## one adsorbed Pb atom on the bare (100) surface of TaC
transition-state theory on RPBE with r2SCAN+rVV10's prefactor results
remark: the same calculation in r2SCAN+rVV10 missed its lab check on barriers
Γ_hop per path in the easiest direction at 25 °C: 41000 s⁻¹
Γ_hop per path in the easiest direction at 100 °C: 1.2e+06 s⁻¹
Γ_hop per path in the easiest direction at 250 °C: 5.6e+07 s⁻¹
Γ_hop per path in the easiest direction at 400 °C: 4.7e+08 s⁻¹

## isolated O adatom on Cu(110)
transition-state theory on PBEsol with r2SCAN+rVV10's prefactor results
remark: the same calculation in r2SCAN+rVV10 missed its lab check on barriers
Γ_hop per path in the easiest direction at 25 °C: 5.6e+09 s⁻¹
Γ_hop per path in the easiest direction at 100 °C: 1.9e+10 s⁻¹
Γ_hop per path in the easiest direction at 250 °C: 7.5e+10 s⁻¹

## isolated Zn adatom on Pd(100)
transition-state theory on PBEsol results
remark: the same calculation in r2SCAN+rVV10 missed its lab check on barriers
Γ_hop per path in the easiest direction at 25 °C: 0.30 s⁻¹
Γ_hop per path in the easiest direction at 100 °C: 130 s⁻¹
Γ_hop per path in the easiest direction at 250 °C: 140000 s⁻¹
Γ_hop per path in the easiest direction at 400 °C: 6.5e+06 s⁻¹

## isolated Fe adatom on Ir(111)
transition-state theory on RPBE with r2SCAN+rVV10's prefactor results
remark: the same calculation in r2SCAN+rVV10 missed its lab check on barriers
Γ_hop per path in the easiest direction at 25 °C: 3.1e+08 s⁻¹
Γ_hop per path in the easiest direction at 100 °C: 2e+09 s⁻¹
Γ_hop per path in the easiest direction at 250 °C: 1.6e+10 s⁻¹
Γ_hop per path in the easiest direction at 400 °C: 5.1e+10 s⁻¹